Computed values

formula, case, theory, remark, result
HfAl₂O₅ glass, "reaction Al-O + NH3 → Al-NH2 + H-O of one molecule with one Al-O bond, breaking one 1.8 Å bond, chosen for its low saddle-point energy, between an attacked Al with 4 O ligands and a leaving O linking 3 Al at 120° and 131° to the bond", PBE0-D3(BJ) on r²SCAN+rVV10 geometries, "barely checked against measurements; a learned potential made the glass; other bonds change too; probably about 0.2 eV too low, to judge by coupled cluster on molecules; the search is unsure in glasses with a metal; includes the molecule's move from another atom, where it may react more easily", reaction barrier measured from the molecule's most stable state beside the bond 0.35 eV
Ga₂O₃ in the amorphous phase, "O atom (bonded to 3 Ga; 2.68 Å from the defect) at an O vacancy holding two H (charge 0; as two H on metals; the missing O was bonded to 4 Ga; nearest metals Ga at 1.8 Å, Ga at 2.1 Å, Ga at 2.2 Å, Ga at 2.3 Å and Ga at 3.2 Å)", LAK on r²SCAN geometries, such values missed their lab check; a learned potential made the glass, nuclear quadrupole coupling constant C_Q of ¹⁷O 5.97 MHz
the reaction SiClN(C(CH3)(NCH(CH3)2))(CH(CH3)2)* → iPr-amd* + SiCl* on Si-terminated CoSi2(111), "iPr-amd: N,N'-diisopropylacetamidinate", harmonic transition-state theory on RPBE//rev-vdW-DF2, -, "log10 k_f(200 °C) in s⁻¹ -2.2; log10 k_f(300 °C) in s⁻¹ 0.4; log10 k_f(400 °C) in s⁻¹ 2.3; log10 of the reverse rate coefficient in s⁻¹ per surface site at 300 °C, for unit coverages of the reacting species 2.1"
"Ge(100)-2×1:H, with a single H on every dimer atom", "reaction Ge-H* + PH3 → Ge-PH2* + H2, A = 1.28 nm², P = 10 Pa", transition-state theory on r²SCAN+rVV10, this method missed its lab check on sticking probabilities; with estimated vibrations, "lg(r_net / s⁻¹) per site, competing pathways excluded, T = 150 °C -20.3; lg(r_net / s⁻¹) per site, competing pathways excluded, T = 250 °C -16.1; lg(r_net / s⁻¹) per site, competing pathways excluded, T = 350 °C -13.3; lg(r_net / s⁻¹) per site, competing pathways excluded, T = 450 °C -11.2"
α-cristobalite SiO₂(101) at a coverage of 4.9 NH₂ nm⁻², "band of the antisymmetric Si-C stretch of CH3 bonded to Si (mixed with the rock of CH3 bonded to Si; symmetric Si-N stretch of NH bonded to two Si; the higher in wavenumber of 2 such; one mode per cell) at the reacting site after the step N-H* + SiMe3(NMe2) → N-SiMe3* + HNMe2, slab model with a cell area of 1.6 nm²", rev-vdW-DF2, such values missed their lab check in r2SCAN+rVV10; one of several forms of this termination; the product may have lower forms, harmonic vibrational frequency 706 cm-1
β-Si₃N₄(0001) with 6.0 × 10¹⁴ OH/cm² and 6.0 × 10¹⁴ NH/cm², "etch step (*N)2(*NH)SiF + HF(g) + NH3(g) → (*N)(*NH)SiF2 + *NH + NH3(g) (HF breaking the Si-N back bond (to *N), with NH3 as the proton's relay), lateral cell size: 1.50 nm²", HSE06-D3(BJ)//r²SCAN+rVV10 with a CCSD(T) cluster correction, "not checked against measurements; a better way to the gas may need less; the surface is metastable, as it has a lower form", desorption energy E_des of the volatile product 0.37 eV
"MeCHO adsorbed on TiN(111), with a full layer of O in the places of the next N", "adsorbed without dissociation, 1.08/nm²", rev-vdW-DF2, not checked against measurements; an idealized termination; a bond of the surface opens, E_ad (negative values indicate attraction to the surface) -0.56 eV
clean (111) surface of copper, "H2 adsorbed on a full inhibitor layer of pyrrole (bound by pyrrole → C4H4N* + ½ H2; 4.0 per nm²), 1.48 nm² periodic slab model", r²SCAN+rVV10, this method missed its lab check on layers' densities and losses, "molecular E_ads, negative for exothermic adsorption -0.06 eV"
polar orthorhombic (Pca21) HfO2, "(111) film at 0% biaxial strain, uniform polarization reversal with oxygen crossing the cation planes, through Pbcm", r²SCAN+rVV10, -, average displacement of the anions with respect to the cations 0.689 Å; path-averaged dynamical charge of the anion -2.04 e
"180° polarization domain wall on the (010) plane of orthorhombic ZrO₂ (space group No. 29, Pca2_1)", "same tetragonal pattern in both domains, no polar-layer offset, +3% strain along a and 0% along b, both perpendicular to the polarization", r²SCAN+rVV10, not checked against measurements, "computed bandgap energy (of a single domain, on the supercell's k-mesh) 4.4 eV; computed bandgap energy (with the walls, on the supercell's k-mesh) 4.2 eV; valence band maximum relative to that of a single domain 0.16 eV; change in conduction band minimum from the single-domain value 0.04 eV"
Pca2_1 Hf₀.₅Zr₀.₅O₂(001) ferroelectric capacitor with Si-terminated MoSi₂(001) electrodes under short-circuit boundary conditions, "8 cation planes thick, ordered alloy, tetragonal MoSi2 strained to fit the film, abrupt single-domain model, polarization counted from cubic fluorite", LDA on r²SCAN+rVV10 geometries, the same calculation in r2SCAN+rVV10 missed its lab check; includes any change in the interface's bonding, change in the interfacial barrier E_C − E_F on ferroelectric switching (P away from minus toward the electrode) -0.62 eV
polar orthorhombic (Pca21) HfO₂ with Lu on 12.5% of the cation sites and Nb on 12.5% of the cation sites, "zero pressure, single Hf₂₄Lu₄Nb₄O₆₄ SQS realization, uniform (no nucleation or domain walls) switching via Pbcm with through-plane O displacement past the cations", DFT (PBEsol), not checked against measurements, "ferroelectric switching barrier 150.3 meV per formula unit; energy of the switched state relative to the initial state, with the dopant sites unchanged 0.4 meV per formula unit; half the switched polarization along c 67.0 μC/cm²"
amorphous Al₂O₃ surface with an OH density of 7.2 nm⁻², "inhibitor layer of chlorotrimethylsilane (bound by SiMe3Cl + H* → SiC3H9* + HCl), 1.11 nm² periodic slab model", HSE06-D3(BJ)//r²SCAN+rVV10, r2SCAN+rVV10 missed its lab check on layers' densities and losses; one patch of a glass that a learned potential made; the slab has a lower form, "saturated surface coverage, with filling stopped when sites run out or the energy gain per further molecule is more than 0.5 eV below that of the first 2.7 molecules per nm²"
gaseous Ni(acac)2, name: bis(acetylacetonato)nickel, ωB97X-D3(BJ), a ground state's spin is unsure, charge on the Ni atom from Hirshfeld population analysis (HPA) 0.29 e; Hirshfeld charge on each acetylacetonato ligand -0.15 e
cleavage of the MgCl–Br bond in gas-phase MgClBr, -, CCSD(T)//ωB97X-D3(BJ), not checked against measurements, BDE at 0 K 4.11 eV
V_O in W(110)/a-HfO₂/W(110), "mixed Hf/W site (1 Hf, 3 W), 1.2 Å from the electrode's outermost plane at interface 1, 8.8×10¹³ cm⁻²", DFT (PBEsol), one site in one model; only its sign was checked against measurements, Δφ_bn (positive if EWF rises) 0.06 eV